Calculated properties

trigonal InScN2 [P-3m1], tin-on-indium substitution (Sn_In) (site 2 of 2), 1 out of 9
functional: DFT (PBE)
ΔE_sub: 0.35 eV

monoclinic ZnSn2O3 [C2/m]
functional: DFT-LDA
remark: doubtful: it includes the strain energy of another functional's geometry
formation energy from the elements: -1.54 eV atom⁻¹